Simulation summary

| formula | symmetry | case | method | remark | result |
|---|---|---|---|---|---|
| sodium hexafluorobismuthate | R-3, #148 | neutral V_F, relative to the pure elements, supercell of 32 atoms | DFT-LDA | doubtful: it includes the strain energy of another functional's geometry | formation energy E$_f$ 2.3 eV |
| YAgAl4Ge2 | R-3m | (10-10) surface, 6.1 Å film | EV93 | - | work function 3.7 eV |